Computed values

- RhCaF7 (space group P-1): r²SCAN mass that the first step gives off as F2 6.9 %